{"compound": "indium gallium aluminum phosphide (InGaAl2P4)", "space_group": "Amm2, #38", "method": "PET-OMat-S (machine-learned potential)", "E_form [eV per atom]": -0.46}
{"compound": "Ti2S2SeTe", "space_group": "P3m1, #156", "method": "vdW-DF3-opt2", "E_form [eV per atom]": -1.21}
{"compound": "strontium lead selenide (Sr2PbSe3)", "space_group": "P-3m1, #164", "method": "vdW-DF-cx", "E_form [eV per atom]": -1.73}
{"compound": "rubidium bismuth sulfide (RbBiS2)", "space_group": "R-3m, #166", "method": "rSCAN", "E_form [eV per atom]": -0.90}
{"compound": "NbTiAl", "space_group": "Imma", "method": "DFT-r2SCAN", "E_form [eV per atom]": -0.19}
{"compound": "ordered Si2.5Ge1.5C", "space_group": "Cm, #8", "method": "DFT-r2SCAN", "E_form [eV per atom]": 0.16}
{"compound": "gamma-Nb4N3", "space_group": "I4/mmm", "method": "PET-MAD-S 1.6 (machine-learned potential)", "E_form [eV per atom]": -1.15}
{"compound": "lanthanum nickel copper silicide (LaNiCuSi)", "space_group": "P63mc, #186", "method": "WC", "remark": "doubtful: it includes the strain energy of another functional's geometry", "E_form [eV per atom]": -0.53}
{"compound": "Ta-Mo-Ru-Co compound TaMoRu3Co3", "space_group": "P4mm, #99", "method": "rSCAN", "E_form [eV per atom]": -0.01}
{"compound": "tantalum niobium silicide (TaNbSi)", "space_group": "Fmmm, #69", "method": "DFT (LDA)", "E_form [eV per atom]": -0.60}
{"compound": "CsCd4P2As", "space_group": "P4/mmm, #123", "method": "MACE-MPA-0 (machine-learned potential)", "E_form [eV per atom]": -0.20}
{"compound": "In4Ga2Sb3As3", "space_group": "P3m1, #156", "method": "r²SCAN+rVV10", "remark": "doubtful: it includes the strain energy of another functional's geometry", "E_form [eV per atom]": -0.23}
{"compound": "barium magnesium oxide (BaMgO2)", "space_group": "Pnma, #62", "method": "DFT (LDA)", "remark": "doubtful: it includes the strain energy of another functional's geometry", "E_form [eV per atom]": -2.95}
{"compound": "In3Ga4P4As3", "space_group": "R3m", "method": "rev-vdW-DF2", "remark": "doubtful: it includes the strain energy of another functional's geometry", "E_form [eV per atom]": -0.23}
{"compound": "MgCd3SeTe2S", "space_group": "Pm", "method": "DFT-HSE06", "E_form [eV per atom]": -0.79}
{"compound": "ordered In0.75Ga0.25Sb", "space_group": "Pm, #6", "method": "BEEF-vdW", "remark": "doubtful: it includes the strain energy of another functional's geometry", "E_form [eV per atom]": -0.09}
{"compound": "Pd-Ni-In compound PdNiIn2", "space_group": "Fm-3m, #225", "method": "DFT (LDA)", "E_form [eV per atom]": -0.32}
{"compound": "Mn-Co compound Mn5Co", "space_group": "P-62m, #189", "method": "DFT (LDA)", "remark": "doubtful: it includes the strain energy of another functional's geometry", "E_form [eV per atom]": -0.07}
{"compound": "BAl3PSb3", "space_group": "R3m, #160", "method": "PET-MAD-S 1.6 (machine-learned potential)", "E_form [eV per atom]": 0.12}
{"compound": "Mg4SSeTe2", "space_group": "P3m1, #156", "method": "rSCAN", "remark": "doubtful: it includes the strain energy of another functional's geometry", "E_form [eV per atom]": -1.27}
{"compound": "Zr3GeO8", "space_group": "P-43m, #215", "method": "DFT-HSE06", "E_form [eV per atom]": -3.13}
{"compound": "NaSi", "space_group": "P3m1", "method": "MACE-MPA-0 (machine-learned potential)", "remark": "doubtful: it includes the strain energy of another functional's geometry", "E_form [eV per atom]": 0.03}
{"compound": "PtPdTe3S", "space_group": "P3m1", "method": "PET-OMat-S (machine-learned potential)", "remark": "doubtful: it includes the strain energy of another functional's geometry", "E_form [eV per atom]": -0.32}
{"compound": "ScSb3Se6", "space_group": "R3m, #160", "method": "r²SCAN+rVV10", "remark": "doubtful: it includes the strain energy of another functional's geometry", "E_form [eV per atom]": -0.68}